Simulation summary

Crystal	Symmetry	Theory	Result
monoclinic La2InGa2	No. 12	DFT (r2SCAN)	nearest neighbours (Ga–Ga) 2.67 Å; nearest neighbours (In–Ga) 2.79 Å; nearest neighbours (La–Ga) 3.18 Å
tetragonal La2As	No. 139	r²SCAN+rVV10	elastic constant (C11) 110 GPa; elastic constant (C12) 30.8 GPa; elastic constant (C13) 40.2 GPa; elastic constant (C33) 124 GPa; elastic constant (C44) 33.8 GPa; elastic constant (C66) 51.6 GPa
Li4PtGaO6	C2	hybrid DFT (HSE06)	calculated band gap 0.33 eV
monoclinic lithium boron nitride	-	DFT (r2SCAN)	electron mass (at 4° from c) 0.53 m_e; electron mass (along b) 0.59 m_e; electron mass (at 4° from the normal to the bc plane) 0.96 m_e
triclinic Bi2CuF12	No. 2	r²SCAN+rVV10	shear modulus 17.5 GPa; Young's modulus 43.8 GPa; Poisson ratio 0.25; density 5.93 g/cm³; hydrostatic bulk modulus 28.2 GPa; universal anisotropy index 0.90
orthorhombic Ca2Rh2CuSi3	No. 38	DFT (r2SCAN)	colour CIELAB (L*) 77; colour CIELAB (a*) 1; colour CIELAB (b*) 3; colour CIELAB (C*) 3
rhombohedral Y4PdPt2	No. 166	DFT (r2SCAN)	volume 23.7 Å³ per atom
tetragonal Mg4TiZn5	No. 123	DFT (r2SCAN)	colour CIELAB (L*) 89; colour CIELAB (a*) -3; colour CIELAB (b*) 4; colour CIELAB (C*) 5
Cu2RhGa	P4/mmm	DFT (r2SCAN)	nearest neighbours (Cu–Cu) 2.54 Å; nearest neighbours (Rh–Ga) 2.54 Å
LiIn3As2Se2	P-4m2	r²SCAN+rVV10	formation energy -0.69 eV per atom
tetragonal Ba9Mg4H	No. 87	DFT (r2SCAN)	volume 46.1 Å³ per atom
Sr3ReH7	P63/mmc	DFT (r2SCAN)	formation energy -0.52 eV per atom